Calculated properties

We ran PBEsol on HSE06 geometries on S on O's site next to S on O's site in monoclinic HfO2 (space group P21/c) (charge +1, spin 1/2, on the O site with 3 Hf at a mean 2.08 Å and the O site with 3 Hf at a mean 2.08 Å, about C1 symmetry) (remark: this charge is never the stable one) and found that its total net spin on hafnium atoms is 0.10 electrons, its total net spin on oxygen atoms is 0.18 electrons and its total net spin on sulfur atoms is 0.71 electrons.
We ran ωB97M-V/SMD//B3LYP-D4 with no outer waters on [Cu(C₅HF₆O₂)(H₂O)₄]⁺ dissolved in water (octahedral, doublet, ligand bound by 2 carbonyl O; ligand, in any protonation state: hexafluoroacetylacetonate) and found that its HOMO energy level (E_HOMO) is -9.733 eV, its energy of the lowest unoccupied molecular orbital (which may be diffuse) is -0.890 eV, its implicit solvation energy is -306.3 kJ mol⁻¹ and its molecular dipole moment referenced to the center of mass is 16.03 D.
When an O atom (bonded to 1 In, 1 Ga and 1 Zn; 3.54 Å from the defect) at interstitial H (charge +1; as a hydroxyl; nearest metals Zn at 2.3 Å, Zn at 2.4 Å, Zn at 2.8 Å, Zn at 2.9 Å and In at 2.9 Å) in amorphous In-Ga-Zn oxide (In:Ga:Zn = 1:3:6) is calculated with DFT (r2SCAN) (remark: such values missed their lab check; a learned potential made the glass), the ¹⁷O quadrupolar coupling constant C_Q is 5.47 MHz and the asymmetry parameter of the nuclear quadrupole interaction is 0.74.
We ran r2SCAN+rVV10 on the etch step (*O)2SiF2 + CF3(g) → (*O)SiF2• + *OCF3 (CF3• breaking the Si-O back bond, from the O side) on amorphous SiO₂ with a surface F coverage of 4.1 nm⁻² (starting coordination of one Si at the site: 2 F at 1.56, 1.58 Å + 2 O at 1.60, 1.61 Å, scissile bond 1.61 Å, A_cell = 1.45 nm²) (remark: one patch of a glass that a learned potential made; one site of one small amorphous model; the surface is metastable, as it has a lower form) and found that its zero-point contribution to the activation barrier measured from the adsorbed reactant is -0.03 eV, its ΔE_ZPE of the transition state vs. separated reactants is -0.01 eV, its zero-point energy term in the adsorption energy of the pre-reaction complex is 0.01 eV and its ZPE(product) − ZPE(separated reactants) is 0.04 eV.
We ran DFT (r2SCAN) on an O atom (neighbours Ga at 1.81 Å (which has 3 O), Zn at 1.97 Å (4 O), In at 2.09 Å (6 O); 1.98 Å from the defect) at an O vacancy holding one H (charge -1; as H on metal; the missing O was bonded to 1 In, 1 Ga and 1 Zn; nearest metals Zn at 1.5 Å, In at 2.1 Å, Ga at 2.5 Å, Zn at 3.3 Å and Zn at 3.4 Å) in amorphous oxide with a metal composition of In:Ga:Zn = 5:1:3 (remark: such values missed their lab check; a learned potential made the glass; it may ionize in a larger cell; metals trap two of the electrons, and in HSE06 such forms are almost never as stable as charge +1) and found that its ¹⁷O quadrupolar coupling constant C_Q is 3.94 MHz and its asymmetry parameter of the nuclear quadrupole interaction is 0.46.
When an ordered monolayer of the phosphonic acid C8H19O3P (R-PO(OH)2 → RPO3H* + ½ H2, R = octyl) on clean Nb(110) single-crystal surface (3.72 × 10¹⁴ molecules/cm², 2 per cell) is calculated with BEEF-vdW on rev-vdW-DF2 geometries (remark: not checked against measurements), the monolayer formation energy per molecule from the uncoated substrate and the vapor (negative values favorable) is -3.18 eV and the substrate workfunction (WF) before SAM deposition is 4.68 eV.
When a Si atom (bonded to 4 Cl, and to F of the surface) of intact adsorbed SiCl4 on AlN(0001), with three F for every four top Al atoms (coverage 1.00 per nm²) is calculated with PBEsol ΔSCF on r2SCAN+rVV10 geometries (remark: its lab check passed, but had no case like this; the slab has an unscreened polarization field; the slab's own field lowers the top's lines by roughly 0.55 eV against the substrate's; at best metastable, as a reacted form is lower; a bond of the surface opens), the binding energy Eb of the silicon 2p3/2 level with respect to the vacuum level of the surface without adsorbates (calibrated to one measured line) is 110.79 eV.
When the reaction Sc(Me-amd)3* → Sc(CH3NC(CH3)NCH2)(Me-amd)2* + H* on Sc/Si-terminated ScSi(010) (axes c < a < b) (Me-amd: N,N'-dimethylacetamidinate) is calculated with r2SCAN+rVV10//rev-vdW-DF2 (remark: the same calculation in rev-vdW-DF2 missed its lab check), the ETS − EIS, with the adsorbed reactant as initial state is 1.21 eV and the TS energy vs. gas-phase reactant is -3.01 eV.
We ran r2SCAN+rVV10//rev-vdW-DF2 on the reaction HCOOH* → HCO* + OH* on Rh(111) precovered with 1.9 (MeCp) per nm² (surface cell area 1.57 nm²) (remark: the same calculation in rev-vdW-DF2 missed its lab check on clean surfaces' barriers; the slab's lower magnetic state isn't used) and found that its ETS − EIS, with the adsorbed reactant as initial state is 0.29 eV and its reverse barrier referenced to the products adsorbed separately is 0.65 eV.
When a surface Zr atom (bonded to 6 O, and to N of the adsorbate; 0.9 Å below the adsorbate-free surface's top heavy atom; one of 2 alike) beside intact adsorbed Ti(NMe2)4 on bare m-ZrO₂(1̄11) surface (at a coverage of 0.75/nm²) is calculated with r2SCAN on r2SCAN+rVV10 geometries, the ground-state Bader charge of Zr is 2.63 e, the final-state Bader charge of Zr, including the core-hole charge is 2.65 e and the highest minus lowest initial-state Zr 3d5/2 core-level shift (CLS) among like atoms is 0.18 eV.
We ran ωB97M-V/SMD//B3LYP-D4 on the wet-etch step in which HBr in water breaks the Al-N bond of the AlN cluster model Al(OH)₂(H₂O)-NH₂ (extra explicit H2O: 3, etchant: 1 mol/L, preassociated, pathway: metal binds incoming ligand first) (remark: this method missed its lab check; the metal has fewer neighbors than in many solids, so may react far more easily than its film; the metal may hold too few waters; ωB97M-V's barriers on metals are below measured ones) and found that its contribution of the gas-phase electronic energy to Δ‡G at T = 25 °C is 47.3 kJ mol⁻¹, its continuum solvation contribution to ΔG‡ at 25 °C is 26.5 kJ mol⁻¹, its ΔZPE term of the free-energy barrier ΔG‡ at 25 °C is -12.3 kJ mol⁻¹, its thermal enthalpy contribution to the Gibbs free energy of activation at 25 °C is 4.7 kJ mol⁻¹ and its entropic component of the activation free energy (−TΔS, 25 °C) is -10.3 kJ mol⁻¹.
When a Ga atom (bonded to 5 O; 2.48 Å from the defect) at an O vacancy holding two H (charge +2; as one H on metal and a hydroxyl; the missing O was bonded to 3 Ga; nearest metals Ga at 1.9 Å, Ga at 2.0 Å, Ga at 2.1 Å, Zn at 3.0 Å and Ga at 3.1 Å) in amorphous Ga-Zn oxide (Ga:Zn = 5:1) is calculated with DFT (r2SCAN) (remark: not checked against measurements; a learned potential made the glass; without the cell's charged background, about 0.2 eV higher per unit of positive charge; with the core hole its sign may differ), the initial-state gallium 1s core-electron binding energy minus its mean value in the film without defects is -0.04 eV and the initial-state gallium 1s core-electron binding energy minus that of the same atom without the defect is 0.01 eV.
When the complex of CoI(CO)₃ with SiH₂ICH₂CHCH₂ formed when Co(CH₂CHCH₂)(CO)₃ and SiH₂I₂ exchange ligands in the gas phase (multiplicity: singlet) is calculated with ωB97X-D3(BJ), the scissile Co–C bond distance is 2.08 Å, the MBO(Co–C) for the bond broken during the reaction is 1.20, the scissile Si–I bond distance is 5.50 Å, the MBO(Si–I) for the bond broken during the reaction is 0.00, the Co–I separation for the bond created by the reaction is 2.56 Å and the Mayer bond order of the new Co–I bond made by the reaction is 0.77.
When an O atom (neighbours In at 2.06 Å (which has 5 O), In at 2.14 Å (5 O), In at 2.36 Å (6 O), In at 2.42 Å (6 O); 3.62 Å from the defect) at an O vacancy (charge +2; the missing O was bonded to 4 In; nearest metals In at 2.1 Å, In at 2.2 Å, In at 2.4 Å, In at 2.6 Å and In at 3.5 Å) in a-InGaO (In:Ga = 3:1) (broadened by 1 eV, energy scale aligned to the experimental peak of ZnO) is calculated with LAK with a full core hole on r2SCAN geometries (remark: such values missed their lab check; a learned potential made the glass; the structure isn't a minimum in HSE06), the X-ray absorption onset E_onset at the O K edge (0.25 Mb criterion) is 531.36 eV, the O K-edge XAS intensity-weighted average energy (IWAE, 528–548 eV) is 538.10 eV, the O K-edge XAS peak position (1st of 4 peaks) is 533.1 eV, the position of the 2nd of 4 oxygen K-edge absorption peaks is 536.1 eV, the position of the 3rd of 4 oxygen K-edge X-ray absorption peaks is 538.8 eV and the energy position of peak 4 of 4 in the O K-edge X-ray absorption near-edge structure is 545.6 eV.
We ran hybrid DFT (HSE06) on a Fe_Y center in C-type Y₂O₃ (charge +2, spin 3/2, on the Y site with 6 O at a mean 2.28 Å, about S6 symmetry, nucleus: Y with 6 O at 2.21 to 2.42 Å, 3.47 Å from the atom with the most spin, mean of 6 alike) (remark: hardly checked against measurements for such a metal; the isotropic part lacks core polarization) and found that its smallest-magnitude principal value of the ⁸⁹Y hyperfine tensor is -1.91 MHz, its intermediate-magnitude principal component of A(⁸⁹Y) is -2.06 MHz and its ⁸⁹Y principal hyperfine coupling constant (largest in magnitude) is -3.01 MHz.
We ran DFT (r2SCAN) on Ge-vacancy-assisted migration of Ge-site Hf in tetragonal GeO₂ (path: the lowest for long-range travel along one line, charge -4) (remark: a rival form or path lies close; not checked against measurements) and found that its lowest eigenvalue of the saddle-point elastic dipole tensor relative to the orientation-averaged ground state (positive for lattice expansion) is -9.5 eV, its middle eigenvalue of ΔP = P_saddle − ⟨P_ground state⟩, with ⟨ ⟩ the average over orientations (positive for lattice expansion) is -1.7 eV and its highest principal value of the activation elastic dipole tensor (saddle point minus orientation-averaged ground state, positive for expansion) is 24.8 eV.
When vacancy-mediated Rh diffusion in cubic RuAl (space group Pm3̄m, no. 221) (replacing ruthenium, with a ruthenium-site vacancy as its partner) is calculated with RPBE on r2SCAN geometries (remark: not checked against measurements), the binding energy of the solute–vacancy pair (positive values mean binding) is 0.05 eV.
We ran HISS on a C_O center in rutile SnO₂ (spin-polarized, total moment 1 μB at charge state +5 and 0 μB at charge state +4, not the lowest-energy structure but a metastable one at charge state +4) (remark: it has rearranged away from the named sites; one charge is never the lowest (negative U); the same atoms are lower as another defect; an unsure charge correction; such values missed their lab check) and found that its luminescence band width at 0 K for capture of an electron by the defect with charge +5 is 0.38 eV and its FWHM at 0 K of the luminescence from hole capture by a centre of charge +4 is 0.48 eV.
We ran DFT (r2SCAN) on a V_O center in tetragonal ZrSiO₄ (space group I4₁/amd, no. 141) (N↑ − N↓ equivalent to 1 μB at q = +1 and 0 μB at q = 0) (remark: one charge is never the lowest (negative U); such energies were too low in their lab check) and found that its vertical photoluminescence energy for electron capture at charge +1 is 1.71 eV, its vertical photoionization energy for electron emission from charge state 0 is 4.30 eV, its vertical transition energy for radiative hole capture, initial charge state 0 is 0.94 eV and its vertical absorption energy for exciting a valence band electron to the defect at charge +1 is 3.52 eV.
When a surface Ti atom (bonded to 11 Ti, and to Mo and Cl of the adsorbate; 0.3 Å below the adsorbate-free surface's top heavy atom) beside the adsorbed product of the step MoCl5 → MoCl4* + Cl* on uncovered (0001) face of titanium (at a coverage of 0.84/nm²) is calculated with r2SCAN on r2SCAN+rVV10 geometries (remark: the product may have lower forms), the ground-state Bader charge of Ti is 0.29 e and the final-state Bader charge of Ti, including the core-hole charge is -0.37 e.
When InN (space group P6_3mc) doped with 4.5×10²⁰ cm⁻³ of Se replacing 1.39% of the N atoms (periodically doped with neutral impurities, r2SCAN cell parameters from before doping, excluding SOC) is calculated with LAK on r2SCAN geometries (remark: the same calculation in HSE06 missed its lab check), the Moss–Burstein shift from rigid-band filling of the pure host to the same electron concentration is 1.280 eV, the electron effective mass from the plasma frequency (undoped host, rigid bands, same n) is 0.325 m₀ and the ħω_p (unscreened, undoped host in the RBA, equal electron density) is 1.37 eV.
When the Ge-Ge bond-breaking attack of HF₂⁻(aq) on the Ge(GeH₃)(OH)₂-GeH₃ cluster model of germanium (no additional explicit waters, 1 M etchant, associative pathway) is calculated with r2SCAN-D4/SMD//B3LYP-D4 (remark: this method missed its lab check; with so few waters the barrier may be far off; ωB97M-V's barriers for Ge and SiGe are far above those from measured etch rates), the overall free-energy barrier ΔG‡ (25 °C, largest climb from the reactants or any earlier minimum) is 96.4 kJ mol⁻¹ and the lg(k/s⁻¹) per bond from Eyring theory at 25 °C and c(etchant) = 1 mol/L is -4.1.
When the Si-C pair (Si on Cu's site and interstitial C) in CuAl2 (space group I4/mcm) (θ phase structure, 96-site supercell, 5.62 Å apart, sharing no host neighbours, C beside 4 Al) is calculated with PBEsol on rescaled r2SCAN geometries (remark: not checked against measurements; the lone Si has another site of nearly the same energy; may not be converged with the k-mesh), the binding energy (positive for attraction) is -0.007 eV.
We ran HSE06 on r2SCAN geometries on a Zn atom (bonded to 4 O; 3.89 Å from the defect) at interstitial H (charge -1; as H on metal; nearest metals Zn at 1.6 Å, Zn at 1.8 Å, Ga at 3.1 Å, Ga at 3.2 Å and Zn at 3.3 Å) in a-GaZnO (Ga:Zn = 1:1) (remark: such values missed their lab check; a learned potential made the glass; usually not the lowest form at this charge; the sign means little, as η is near 1) and found that its electric quadrupole interaction constant C_Q(⁶⁷Zn) is -29.9 MHz.
When thermal ALD of Ni on Ni(111) from Ni(tmeda)Cl2, then HI, then H2 (doses: 10 Pa for 2 s then 100 Pa for 10 s then 100 Pa for 10 s, with 5 s purges, tmeda: tetramethylethylenediamine) is calculated with a mean-field microkinetic model on RPBE//rev-vdW-DF2 (worse than guessing on published processes) (remark: this model missed its lab check; the model has no sink for the precursor's carbon, so any that stays limits growth; the precursor may be bound too weakly, as this method favours another spin; etching; that may be false, as this functional puts deposition too far uphill), the net growth per cycle (GPC) of Ni at 400 °C is -2100 atoms/nm².
We ran DLPNO-CCSD(T)/CBS//B3LYP-D4 plus ωB97M-V/SMD solvation on the aqueous cleavage of the Si-O bond of Si(OH)F2-OSiH3 (a cluster model of SiO2) by OH⁻ (no further explicit waters, etchant at 1 mol/L, associative path) (remark: this method missed its lab check; with so few waters the barrier may be far off) and found that its overall free-energy barrier ΔG‡ (25 °C, largest climb from the reactants or any earlier minimum) is 76.0 kJ mol⁻¹ and its lg(k/s⁻¹) per bond from Eyring theory at 25 °C and c(etchant) = 1 mol/L is -0.5.
We ran r2SCAN+rVV10 on the etch step (*N)(*O)2Si(OH) + H2O(g) → (*O)2Si(OH)2 + *NH (H2O breaking the Si-N back bond, with a neighbouring group of the surface as the proton's relay) on amorphous Si₂N₂O surface with 1.7 NH₂/nm², 3.4 OH/nm² and 3.4 NH/nm² (Si site with initial Si-O bond lengths of 1.62, 1.63 and 1.63 Å and Si-N of 1.71 Å, cleavage of the 1.71 Å bond, 1.18 nm² surface cell) (remark: its edge-sharing tetrahedra may be unusually reactive; one patch of a glass that a learned potential made; one site of one small amorphous model; the surface is metastable, as it has a lower form) and found that its ZPE(product) − ZPE(separated reactants) is 0.14 eV.
When Si₃Ge (P-4m2) with a substitutional Sb concentration of 3.8×10²⁰/cm³ (1.04% of Si lattice sites) (chemically ordered alloy, neutral supercell dopants, site coordinated by 2 Si + 2 Ge, host r2SCAN lattice constants, mm2 site symmetry, SOC neglected) is calculated with TASK on r2SCAN geometries (remark: the same calculation in HSE06 missed its lab check; another form is close in energy, and other methods may prefer it), the conductivity effective mass along c (pristine host, rigid-band model, same electron density) is 0.345 m₀ and the optical effective mass perpendicular to the c axis (undoped host, rigid bands, same electron concentration) is 0.496 m₀.
When an ordered monolayer of the alcohol C8H18O (R-OH → RO* + ½ H2, R = octyl) on pristine NiAl(110) (3.46 × 10¹⁴ molecules/cm², 2 per cell) is calculated with rev-vdW-DF2, the number of gauche defects in the chains is 0 per cell, the average number of bonds to the surface is 2.5 per molecule, the average O(molecule)–Al(surface) bond distance is 1.96 Å and the O_ads–Ni_surf bond distance is 2.23 Å.
When a Be_Ta center in anosovite-type Ta₃N₅ (8f site, 6-fold N coordination, ⟨d⟩ = 2.09 Å) is calculated with r2SCAN with HSE06 band edges (remark: a charge may not be stable; such peaks were too low in GaN), the Eem (radiative h⁺ capture, initial charge 0) is 0.78 eV.
When a top Zr atom (originally bonded to 6 F) carrying 4 acac (the surface has 4 F fewer) on a-ZrF₄ (1.39 nm² surface cell) is calculated with r2SCAN+rVV10 (remark: a state may be metastable; crowded by its periodic images; one site of one small amorphous model), the q_Bader(Zr) is 2.82 e, the Σq_Bader over the ligands is -2.45 e, the outward displacement of the Zr atom is 0.98 Å, the minimum Zr-surface bond length is 2.10 Å and the residual coordination number of the Zr atom to the surface is 2.
When Sc–O bond cleavage in Sc(OH)F(H₂O)-OSc(OH)₂(H₂O) (a cluster model of Sc₂O₃) by F⁻ in aqueous solution (plus 3 explicit H2O, etchant conc. 1 M, route beginning with attachment of the incoming group to the metal) is calculated with LC-ωPBE-D3(BJ)/SMD//B3LYP-D4 (remark: this method missed its lab check; includes the metal's uptake of water; the metal may hold too few waters; forms with a further bridge, which can be much lower, were left out), the Gibbs free energy of the first transition state (Sc-F bond formation) relative to the separated reactants at 25 °C is -17.3 kJ mol⁻¹ and the ΔG_TS2 relative to the free reactants (Sc-O breaking, T = 25 °C) is -33.9 kJ mol⁻¹.